## C9H6EuN3O7 (space group P-1)
r²SCAN+rVV10 results
elastic constant (C44): 21.1 GPa
elastic constant (C55): 8.4 GPa
elastic constant (C66): 18.3 GPa
elastic constant (C14): -6.8 GPa
elastic constant (C15): 2.0 GPa
elastic constant (C16): -13.2 GPa